Calculated properties

Compound  Space group  Method  Result
LiPuH2Cl8  P-1  r2SCAN+rVV10  nearest neighbours (H–Cl) 1.30 Å; nearest neighbours (Pu–Cl) 2.50 Å; nearest neighbours (Li–Cl) 2.54 Å
NpBr3  Cmcm  r2SCAN+rVV10  largest spin moment within a sphere 3.77 μB
NaBiGeS3  P21/m  HSE  calculated band gap 1.59 eV
Y3Ni2Ge4  C2/m  r²SCAN  nearest neighbours (Ni–Ge) 2.26 Å; nearest neighbours (Y–Ni) 3.00 Å; nearest neighbours (Y–Ge) 3.02 Å
Mg8Ni2Pd  C2/m  r²SCAN  plasma frequency 5.33 eV; rms Fermi velocity 6.80 ×10⁵ m/s; resistivity times mean free path 12.4 ×10⁻¹⁶ Ω m²; lowest plasma frequency 4.87 eV; highest plasma frequency 5.56 eV; resistivity times mean free path along best axis 11.1 ×10⁻¹⁶ Ω m²
Ca5As3F  I4/mcm  r2SCAN shifted to the HSE06 gap  refractive index at long wavelengths 2.86; electronic permittivity 8.15; refractive index at 589 nm 3.53; birefringence at long wavelengths 0.107; birefringence at 589 nm 0.007; onset of direct absorption at 1 per μm 1.66 eV
CaCu3S3  R-3  r²SCAN  electrons per atom (filled shells, Cu 3d) 9.7; band centre from the Fermi level (filled shells, Cu 3d) -2.22 eV; electrons per atom (filled shells, S 3p) 5.1; band centre from the Fermi level (filled shells, S 3p) -3.73 eV
NaHg2TcO4  I-4m2  r2SCAN+rVV10  mean Bader charge (Na) 0.90 e; mean Bader charge (Hg) 0.04 e; mean Bader charge (Tc) 2.62 e; mean Bader charge (O) -0.90 e
Ca2CeThP4  P2/m  r2SCAN+rVV10  electron density of states mass 8.9 m_e; effective density of conduction states at 300 K 6.7e+20 per cm³; distance to the next conduction band 0.01 eV; hole mass 1.0 m_e; hole density of states mass 1.5 m_e; effective density of valence states at 300 K 4.7e+19 per cm³
Ag3UCl8  C222  r2SCAN+U  calculated band gap 1.31 eV
Sc6IrTe2  P-62m  r²SCAN  field gradient Vzz (Te) -8.08 ×10²¹ V/m²; field gradient's asymmetry (Te) 0.00
LaCuGe  P-6m2  r²SCAN  resistivity times mean free path along worst axis 41.9 ×10⁻¹⁶ Ω m²